Computed values

HfZrS2Se2 [P3m1], substitutional N on the S site (NS) (next to 3 Hf), under +1% of biaxial strain in the (0001) plane, 1 in 8 by PBE+D3(BJ) (remark: doubtful) -> computed widest gap in the density of states around EF 0.313 eV
CdZn2O3 [P3m1], (11-20) face, 8.4 Å film by PBE -> electron affinity 4.9 eV
Cs2MnS2 [Ibam] by PBEsol+U -> magnetization M 1.0 μ_B/atom
YPbPS [P4/mmm] by PET-OMAD-S (machine-learned potential) (remark: without LO-TO splitting) -> highest optical phonon frequency at Γ 210 cm⁻¹
TiSn3O8 [P3m1] by MS2 -> computed energy gap 2.8 eV
ordered In0.5Ga0.5N [Cm], (010) face, 15.1 Å film by PET-OMAD-S (machine-learned potential) -> surface formation energy 1.6 J m⁻²
willemite-II trisilicon tetranitride, substitutional C on the N site (CN), 6.25% C by PBE0 (remark: doubtful) -> computed widest gap in the density of states around EF 3.204 eV [experiment: undoped Si3N4 (amorphous): band gap 5.0 eV (298 K)]
KFe2As2 [I4/mmm] by PBE -> ΔEf -0.3 eV atom⁻¹
Mg6HgSn [P4/mmm], neutral antisite Hg on the Sn sublattice (HgSn), 32-atom cell by PBE -> mean outward NN displacement Δr around the defect -0.028 Å, maximum atomic displacement in the host lattice 0.041 Å
CaMnCoP2 [I-4m2], (100) surface, 3.8 Å film by PBEsol (remark: doubtful) -> workfunction 4.1 eV
WTe2 (tungsten(IV) telluride), substitutional Se on the Te site (SeTe) in a sheet, 1 in 24 by HSE06 -> computed widest gap in the density of states around EF 1.748 eV, computed energy gap between occupied and unoccupied states 1.748 eV
WIrO6 [P4/mmm], neutral vacant O site (VO) (next to 2 Ir), 32-atom cell by PBEsol -> electronic density of states near the Fermi level (within about 0.4 eV) 0.494 states/eV per atom
W2MoS4Se2 [P3m1] by PBE+D3(BJ) -> lattice parameter a 3.196 Å, lattice constant c 18.40 Å
Ta2O5 [Cmmm], N substituting for O (site 3 of 3), under +0.8% of biaxial strain in the (001) plane, 20% N by PBE (remark: doubtful) -> total magnetization of the cell 0.143 μB, highest spin moment of any atom 0.075 μB
PbCaZr2O6 [I-42m] by r2SCAN -> computed energy gap 3.8 eV
FeCl2 (iron dichloride) [P4_2/mnm], (100) face, 11.9 Å film by PBE (remark: not the ground state) -> surface formation energy 0.0 J m⁻²
NaLiGeTeO6 [R3] by PBEsol -> Hill-averaged shear modulus GH 34.31 GPa, Young's modulus (Voigt–Reuss–Hill average) 84.20 GPa, stiffness matrix element C11 231.5 GPa, stiffness matrix element C12 91.77 GPa, stiffness matrix element C13 8.50 GPa, stiffness matrix element C33 26.12 GPa
orthorhombic dibismuth triselenide [Pnma], (100) face, 5.8 Å film by PBE -> IP 5.5 eV
MnFe2Pt4Ni5 [P4mm] by PBE -> electronic density of states near the Fermi level (within about 0.4 eV) 0.855 states/eV per atom, spin polarization near the Fermi level -33.46 %, highest spin moment of any atom 3.364 μB
TiSi (titanium monosilicide) [Fm-3m], (110) face, 9.0 Å film by PBE -> workfunction 4.5 eV
Ga3Al2PAs4 [Cm] by PET-OMAD-S (machine-learned potential) -> ΔEf -0.4 eV atom⁻¹
Ga4SbAs2P [P-42m] by r2SCAN -> ΔEf -0.4 eV atom⁻¹
IrCuGe2 [Pnnm], (010) face, 13.1 Å film by optB88-vdW -> electronic density of states near the Fermi level (within about 0.2 eV) 0.492 states/eV per atom
α-titanium [P6_3/mmc], (0001) face, 9.2 Å film by PBEsol -> electronic density of states near the Fermi level (within about 0.2 eV) 1.666 states/eV per atom
TiWCo4 [P-6m2] by MACE-MPA-0 (machine-learned potential) -> cell volume per atom 12 A^3/atom
SiC [I-4m2], Al substituting for Si, under +0.5% of biaxial strain in the (001) plane, 1 in 16 by SevenNet-0 (machine-learned potential) -> substitution energy E_sub 0.7 eV
CsGaS2-mC16 [C2/c], neutral vacant Ga site (VGa), 32-atom cell by HSE06 -> computed widest gap in the density of states around EF 2.350 eV, computed energy gap between occupied and unoccupied states 1.221 eV, total magnetization of the cell 1 μB, highest spin moment of any atom 0.373 μB
ordered BaSe0.75S1.25 [P1], substitutional As on the S site (AsS) (site 4 of 5), 1 in 15 by r2SCAN -> lattice parameter a 4.843 Å, lattice parameter b 9.283 Å, lattice constant c 9.608 Å, mean nearest-neighbor distance dNN of the dopant site 2.368 Å, ΔV_atom/V_atom 0.565 %
Mg7Ge7CN13 [R3] by HSE06 -> computed widest gap in the density of states around EF 2.162 eV, computed energy gap between occupied and unoccupied states 0.956 eV, highest spin moment of any atom 0.360 μB
HfNi4As2 [P4_2/mnm], neutral antisite Ni on the Hf sublattice (NiHf), 28-atom cell, from the pure elements by r2SCAN -> ΔEf 2.5 eV
alpha-cesium hydrogen fluoride, (100) face, 15.3 Å film by LDA (remark: doubtful: it includes the strain energy of another functional's geometry) -> surface formation energy 0.3 J m⁻²
cubic MgRbF3 by PBE -> lattice parameter a 4.129 Å, theoretical density 3.933 g/cc, average nearest-neighbor distance 2.236 Å, mean nearest-neighbour (NN) distance of magnesium for a coordination number of 6 2.065 Å